First-principles data

- Bi₂O₅Pb in Cmc2₁: mBJ calculated energy band gap 1.81 eV
- BRu₆Sc₂ in Fm3̄m: HSE calculated energy band gap 0.00 eV